Compound; System; Method; Remark; Log10 of an upper bound on the rate constant in s⁻¹ (300 °C, in 100 Pa of N2)
the gas-phase reaction IrCl3 → IrCl2 + Cl; -; a collision-limit estimate on ωB97M-V//PBE0-D3(BJ) with Lindemann falloff; "not checked against measurements; spin-orbit coupling is treated only roughly"; -8.1
gas-phase reaction CH2CNCCH → CH2CN + CHC; -; a collision-limit estimate on ωB97M(2)//PBE0-D3(BJ) with Lindemann falloff; not checked against measurements; -14.4
gas-phase reaction Nb(CH3)3Cl2 → Nb(CH3)3Cl + Cl; -; a collision-limit estimate on ωB97M(2)//PBE0-D3(BJ) with Lindemann falloff; not checked against measurements; -16.4
gas-phase reaction CF2C(OH)CHC(CF3)OH → CF2C(O)CHC(CF3)OH + H; -; a collision-limit estimate on ωB97M-V//PBE0-D3(BJ) with Lindemann falloff; not checked against measurements; -10.5
gas-phase reaction Sc(Me-amd)3 → Sc(CH3NC(CH2)NCH3)(Me-amd) + HMe-amd; HMe-amd: N,N'-dimethylacetamidine, Me-amd: N,N'-dimethylacetamidinate; transition-state theory on ωB97M-V//PBE0-D3(BJ) with Lindemann falloff; "this method missed its lab check on main-group rates; the saddle lies below the separated products"; -6.6
gas-phase reaction Ru(PF3)5 → Ru(PF3)4 + PF3; -; a collision-limit estimate on ωB97M(2)//PBE0-D3(BJ) with Lindemann falloff; not checked against measurements; 2.5